crystal; space group; system; theory; remark; result
4H-SiC; P63mc; Cd on Si's site, on the 2b site with 4 C neighbours at a mean 1.89 Å; r²SCAN; the spin is unsure; "unpaired electrons (charge +1) 3; unpaired electrons (charge 0) 2; unpaired electrons (charge -1) 1; unpaired electrons (charge -2) 0.0; local moment on the Cd atom (charge 0, in its PAW sphere) 0.14 μB; local moment on the Cd atom (charge -1, in its PAW sphere) 0.07 μB"
α-Ga2O3; R-3c; substitutional C on the O site; r²SCAN; the spin is unsure; "unpaired electrons (charge +4) 0.0; unpaired electrons (charge +2) 0.0; unpaired electrons (charge 0) 2; unpaired electrons (charge -1) 1; unpaired electrons (charge -2) 0.0; local moment on the C atom (charge 0, in its PAW sphere) 0.76 μB"
HfO2; Pca2_1; substitutional Ce on the Hf site; r²SCAN; the spin is unsure; "unpaired electrons (charge 0) 0.0; unpaired electrons (charge -1) 1; unpaired electrons (charge -2) 2; local moment on the Ce atom (charge -1, in its PAW sphere) 0.93 μB; local moment on the Ce atom (charge -2, in its PAW sphere) 1.04 μB"
InN; -; substitutional Co on the In site; r²SCAN; -; "unpaired electrons (charge +2) 0.0; unpaired electrons (charge +1) 5; local moment on the Co atom (charge +1, in its PAW sphere) 2.97 μB"
wurtzite CdSe; P63mc; Cu on Cd's site; r2SCAN+rVV10; -; "unpaired electrons (charge 0) 1; unpaired electrons (charge -1) 0.0"
AlSb; F-43m; Si on Al's site; r2SCAN+rVV10; -; "unpaired electrons (charge +1) 0.0; unpaired electrons (charge 0) 1; unpaired electrons (charge -1) 0.0"
GaP; -; substitutional H on the P site; r²SCAN; -; "unpaired electrons (charge +2) 0.0; unpaired electrons (charge 0) 0.0; unpaired electrons (charge -1) 1; unpaired electrons (charge -2) 0.0; local moment on the H atom (charge -1, in its PAW sphere) -0.01 μB"
cubic Sc2O3; -; substitutional La on the Sc site, substitutional site 8a, coordination number 6 with O ligands, mean bond length at the site 2.12 Å; r²SCAN; -; "unpaired electrons (charge +1) 1; unpaired electrons (charge 0) 0.0"